DFT results

rev-vdW-DF2 run on Ga8Te2Se3S3 in P1, neutral Te vacancy (site 2 of 2), 32-atom cell, from the pure elements finished: E_f = 1.51 eV